Relaxed structures from a DFT study of the reaction Cl* + H* → HCl(g) (recombinative desorption) at two bonded surface atoms (In-Cl and N-H) on otherwise clean InN(10-10)

They can include metastable forms and reference structures, such as a clean host or a free molecule. Learned potentials proposed many of the starting structures, and made any amorphous part.

A slab (ClH17In48N48), relaxed in r2SCAN+rVV10 with the first 48 atoms held:
114
Lattice="14.1508 0 0 0 11.4112 0 0 0 25" pbc="T T F"
H 0 5.147 6
H 3.538 5.147 6
H 7.075 5.147 6
H 10.613 5.147 6
H 0 10.852 6
H 3.538 10.852 6
H 7.075 10.852 6
H 10.613 10.852 6
H 0 2.487 6.701
H 3.538 2.487 6.701
H 7.075 2.487 6.701
H 10.613 2.487 6.701
H 0 8.193 6.701
H 3.538 8.193 6.701
H 7.075 8.193 6.701
H 10.613 8.193 6.701
In 0 0 7.658
In 3.538 0 7.658
In 7.075 0 7.658
In 10.613 0 7.658
N 0 2.165 7.658
N 3.538 2.165 7.658
N 7.075 2.165 7.658
N 10.613 2.165 7.658
In 0 5.706 7.658
In 3.538 5.706 7.658
In 7.075 5.706 7.658
In 10.613 5.706 7.658
N 0 7.87 7.658
N 3.538 7.87 7.658
N 7.075 7.87 7.658
N 10.613 7.87 7.658
In 1.769 2.853 8.68
In 5.307 2.853 8.68
In 8.844 2.853 8.68
In 12.382 2.853 8.68
N 1.769 5.018 8.68
N 5.307 5.018 8.68
N 8.844 5.018 8.68
N 12.382 5.018 8.68
In 1.769 8.558 8.68
In 5.307 8.558 8.68
In 8.844 8.558 8.68
In 12.382 8.558 8.68
N 1.769 10.723 8.68
N 5.307 10.723 8.68
N 8.844 10.723 8.68
N 12.382 10.723 8.68
N 1.776 2.139 10.707
N 5.307 2.128 10.696
N 8.837 2.139 10.707
N 12.382 2.135 10.709
In 1.766 5.651 10.734
In 5.307 5.667 10.722
In 8.847 5.651 10.734
In 12.382 5.652 10.741
N 1.769 7.831 10.703
N 5.307 7.843 10.706
N 8.844 7.831 10.703
N 12.382 7.833 10.704
In 1.766 11.37 10.734
In 5.307 11.361 10.737
In 8.848 11.37 10.734
In 12.382 11.364 10.736
In 0.006 2.844 11.705
In 3.555 2.832 11.72
In 7.057 2.832 11.72
In 10.608 2.844 11.705
In -0.001 8.55 11.698
In 3.533 8.563 11.691
In 7.08 8.563 11.691
In 10.614 8.55 11.698
N 0.003 4.999 11.773
N 3.55 4.992 11.755
N 7.063 4.992 11.755
N 10.61 4.999 11.773
N 0 10.704 11.764
N 3.532 10.711 11.761
N 7.081 10.711 11.761
N 10.614 10.704 11.764
N 0.006 2.118 13.792
N 3.556 2.143 13.783
N 7.057 2.143 13.783
N 10.607 2.118 13.792
In 3.488 5.659 13.82
In 7.125 5.659 13.82
N 0.003 7.815 13.782
N 3.537 7.808 13.775
N 7.076 7.808 13.775
N 10.611 7.815 13.782
In 0 5.659 13.893
In 10.613 5.66 13.892
In 3.526 11.396 13.877
In 7.088 11.396 13.878
In 10.616 11.372 13.881
In 14.148 11.373 13.881
In 1.771 8.707 14.545
In 5.306 8.725 14.503
In 8.842 8.707 14.545
In 12.382 8.7 14.548
In 1.784 2.981 14.575
In 8.83 2.982 14.575
In 12.382 2.993 14.557
N 5.306 4.965 14.733
In 5.307 2.8 14.832
N 1.774 5.012 14.834
N 8.839 5.012 14.834
N 12.382 5.014 14.829
N 1.767 10.725 14.813
N 5.307 10.73 14.766
N 8.846 10.724 14.813
N 12.382 10.72 14.818
H 5.306 5.238 15.718
Cl 5.303 2.365 17.158
